PBEsol gives the (100) facet of lutetium bismuth oxide LuBiO4 (P2_1/c) (7.6 Å film) an electron affinity χ of 5.1 eV.
r2SCAN predicts that the (11-20) facet of potassium cadmium bismuth chloride KCdBiCl6 (P312) (10.4 Å film) has an electron affinity χ of 3.7 eV.
HSE12s gives a thin (001)-oriented layer of calcium titanium fluoride CaTiF6 (about 8 Å thick, with H for the outermost F) an electron affinity χ of 3.2 eV.
r2SCAN gives the (11-20) surface of LiN3 (R-3m) (4.9 Å film) an electron affinity χ of 2.0 eV.
optB86b-vdW predicts that a two-dimensional structure of GeGaSbSe (P3m1) (1 layer) (remark: doubtful) has an electron affinity χ of 4.5 eV.
HSE03 gives the (010) facet of ordered Hg0.4Zn0.6Se0.8Te0.2 (R3m) (6.3 Å film) an electron affinity χ of 4.1 eV.
r2SCAN gives the (010) facet of thallium nickel oxide TlNi3O6 (C2/m) (8.4 Å film) an electron affinity χ of 5.4 eV.
HISS+SOC gives the (100) facet of yttrium palladium arsenide YPdAs (Pnma) (3.5 Å film) an electron affinity χ of 2.1 eV.
PBEsol predicts that the (110) facet of intermetallic CaYAuSn (F-43m) (5.2 Å film) has an electron affinity χ of 3.1 eV.
HSE12 gives the (100) facet of MgGa2GeN4 (I-42m) (4.6 Å film) an electron affinity χ of 5.8 eV.
HSE06 predicts that a thin (010)-oriented layer of thallium selenide Tl2Se5 (about 12 Å thick) has an electron affinity χ of 4.2 eV.
TASK gives the (100) facet of ordered In0.2Al0.8P0.2Sb0.8 (I-4) (14.4 Å film) an electron affinity χ of 4.3 eV.